Calculated properties

With HSE06 hybrid DFT, we obtain for Cu(Ni)[0] in NiCu₃ in I4/mmm (periodic cell with 32 atoms) a D(E) averaged from about 0.4 eV below to about 0.4 eV above EF of 0.273 states/eV per atom.

Calculations on In₂SnGeTe₄ in P2/m with HISS yield a D(E) averaged from about 0.4 eV below to about 0.4 eV above EF of 0.334 states/eV per atom.

With DFT (PBEsol), we obtain for V(La)[0] in La₄Ge₃ in I4̄3d (periodic cell with 28 atoms) (remark: doubtful) a D(E) averaged from about 0.4 eV below to about 0.4 eV above EF of 0.732 states/eV per atom.

With HSE12s, we obtain for Sc₂TeS in P6₃/mmc a D(E) averaged from about 0.4 eV below to about 0.4 eV above EF of 0.312 states/eV per atom.

Calculations on a neutral Zn interstitial in MgLa2Zn3Al4 in P-4m2 (30-atom cell) with optPBE-vdW yield a D(E) averaged from about 0.4 eV below to about 0.4 eV above EF of 0.325 states/eV per atom.

Calculations on NbNi in P4/nmm with DFT-LDA yield a D(E) averaged from about 0.4 eV below to about 0.4 eV above EF of 0.740 states/eV per atom.

With r2SCAN-L, we obtain for In substituting for Ti in ZrTiTe4 in P2/m (1 in 4) a D(E) averaged from about 0.4 eV below to about 0.4 eV above EF of 0.356 states/eV per atom.

With DFT (PBEsol), we obtain for TiPt₆Sn in P4/mmm a D(E) averaged from about 0.4 eV below to about 0.4 eV above EF of 0.450 states/eV per atom.